DFT results

* BiInSe3, sheet, +1.6% biaxial strain in its plane: DFT (PBE) strain-induced change in total energy 3.927 meV/atom, mean in-plane 2D stress (positive = tensile) 1.307 N/m
* PdAuSn8 (C222), (001)-plane biaxial strain: -1%: DFT (PBE) (remark: doubtful) strain-induced change in total energy 1.298 meV/atom
* wurtzite zinc selenide (P6_3mc), (0001)-plane biaxial strain: -1.5%: PET-MAD-S 1.6 (machine-learned potential) strain-induced change in total energy 4.073 meV/atom, average in-plane stress (tensile positive) -1.958 GPa
* Fe2S3 (iron(III) sulfide) (R-3c), -3% axial strain in the [0001] direction: DFT (r2SCAN) strain-induced change in total energy 6.448 meV/atom, σ (uniaxial, tension positive) -5.288 GPa